Computed values

r²SCAN gives Ca₆SiGe₅ (C2) a mean distance from the Ca site to its 7 nearest neighbours of 3.139 Å.